DFT results

## a-InGaZnO (In:Ga:Zn = 4:2:3), O atom (bonded to 1 In and 2 Ga at 1.85 to 2.21 Å), no defects, quench #2
HSE06 on r2SCAN geometries results
remark: such values missed their lab check; a learned potential made the glass
¹⁷O C_Q: 4.92 MHz

## a-InGaZnO (In:Ga:Zn = 3:1:1), O atom (bonded to 2 In and 1 Zn; 3.30 Å from the defect) at an O vacancy (charge 0; the missing O was bonded to 3 In; nearest metals In at 1.7 Å, In at 2.0 Å, In at 2.6 Å, Zn at 3.3 Å and In at 3.6 Å)
r²SCAN results
remark: such values missed their lab check; a learned potential made the glass
¹⁷O C_Q: -5.00 MHz
quadrupolar asymmetry parameter ηQ: 0.82

## amorphous InGaZnO4 of low density (4.75 g/cm³), O atom (bonded to 1 In and 2 Zn; 1.58 Å from the defect) at interstitial H (charge -1; as a hydroxyl; nearest metals Ga at 2.4 Å, Zn at 2.5 Å, In at 2.5 Å, Zn at 3.0 Å and In at 3.0 Å)
HSE06 on r2SCAN geometries results
remark: such values missed their lab check; a learned potential made the glass; it may ionize in a larger cell; metals trap two of the electrons, and in HSE06 such forms are almost never as stable as charge +1
¹⁷O C_Q: 3.93 MHz

## a-InGaZnO (In:Ga:Zn = 2:2:1), O atom (bonded to 1 In, 2 Ga and 1 Zn at 1.93 to 2.16 Å), no defects, quench #3
LAK on r2SCAN geometries results
remark: such values missed their lab check; a learned potential made the glass
¹⁷O C_Q: 3.49 MHz

## amorphous In-Ga-Zn oxide (In:Ga:Zn = 3:2:1), O atom (bonded to 3 In and 1 Ga at 1.81 to 2.61 Å), defect-free, quenched sample 1
LAK on r2SCAN geometries results
remark: such values missed their lab check; a learned potential made the glass
¹⁷O C_Q: -2.90 MHz

## a-InGaZnO (In:Ga:Zn = 1:2:1), O atom (bonded to 1 Ga and 2 Zn at 1.88 to 1.95 Å), no defects, quench #4
r2SCAN with semicore states results
remark: such values missed their lab check; a learned potential made the glass
¹⁷O C_Q: 4.97 MHz

## glassy Ga2O3, O atom (bonded to 3 Ga; 1.51 Å from the defect) at an O vacancy (charge +2; the missing O was bonded to 3 Ga; nearest metals Ga at 1.9 Å, Ga at 2.0 Å, Ga at 2.1 Å, Ga at 2.7 Å and Ga at 2.9 Å)
HSE06 on r2SCAN geometries results
remark: such values missed their lab check; a learned potential made the glass
¹⁷O C_Q: 5.56 MHz

## amorphous In-Ga-Zn oxide (In:Ga:Zn = 3:1:2), O atom (bonded to 3 In and 1 Ga; 2.80 Å from the defect) at an O vacancy holding one H (charge +1; as H on metal; the missing O was bonded to 2 In, 1 Ga and 1 Zn; nearest metals In at 2.0 Å, In at 2.2 Å, Ga at 2.3 Å, Zn at 2.9 Å and Ga at 3.3 Å)
r²SCAN results
remark: such values missed their lab check; a learned potential made the glass
¹⁷O C_Q: -2.69 MHz
quadrupolar asymmetry parameter ηQ: 0.19

## amorphous In-Ga-Zn oxide (In:Ga:Zn = 5:1:6), O atom (bonded to 4 In; 3.94 Å from the defect) at interstitial H (charge +1; as a hydroxyl; nearest metals Zn at 2.2 Å, Zn at 2.3 Å, Zn at 2.4 Å, In at 2.8 Å and In at 2.9 Å)
r²SCAN results
remark: such values missed their lab check; a learned potential made the glass
¹⁷O C_Q: 3.72 MHz
quadrupolar asymmetry parameter ηQ: 0.18

## a-InGaZnO (In:Ga:Zn = 2:1:1), O atom (bonded to 1 In, 1 Ga and 1 Zn; 2.52 Å from the defect) at interstitial H (charge -1; as a hydroxyl; nearest metals Ga at 2.3 Å, Zn at 2.5 Å, In at 2.7 Å, In at 2.8 Å and Zn at 2.8 Å)
HSE06 on r2SCAN geometries results
remark: such values missed their lab check; a learned potential made the glass; it may ionize in a larger cell; metals trap two of the electrons, and in HSE06 such forms are almost never as stable as charge +1; includes a lasting rearrangement of the glass
¹⁷O C_Q: 4.66 MHz

## indium gallium oxide (amorphous, 2 In per 1 Ga), O atom (bonded to 3 In and 1 Ga at 1.93 to 2.45 Å), no defects, quench #2
r2SCAN with semicore states results
remark: such values missed their lab check; a learned potential made the glass
¹⁷O C_Q: 3.49 MHz

## amorphous In-Ga-Zn oxide (In:Ga:Zn = 1:4:1), O atom (bonded to 1 In and 2 Ga; 2.59 Å from the defect) at an O vacancy holding one H (charge -1; as H on metal; the missing O was bonded to 1 In and 2 Ga; nearest metals Ga at 1.4 Å, In at 1.9 Å, Ga at 2.1 Å, In at 3.4 Å and Ga at 3.5 Å)
LAK on r2SCAN geometries results
remark: such values missed their lab check; a learned potential made the glass; metals trap two of the electrons, and in HSE06 such forms are almost never as stable as charge +1
¹⁷O C_Q: 4.96 MHz